DFT results

* CoH(PF3)4/CoSi(100) adsorption system (Co/Si-terminated, 20.5 Co/nm² preadsorbed), simulation cell of 1.56 nm² in the surface plane: rev-vdW-DF2 (remark: it may split as it lands) d(Co–H) in the adsorbate 1.75 Å